Calculated properties

Y$_2$WMoSi$_2$C (space group #8) by HSE06 (remark: doubtful: it includes the strain energy of another functional's geometry) → formation energy per atom -0.65 eV atom⁻¹
CuAgGa2Se4 (space group Aem2) by PBEsol → formation energy per atom -0.39 eV atom⁻¹
MgSc$_2$GeO$_6$ (space group #146) by PBEsol → formation energy per atom -2.91 eV atom⁻¹
MnFe$_2$Ge$_3$ (space group #65) by PET-OMat-S (machine-learned potential) → formation energy per atom -0.17 eV atom⁻¹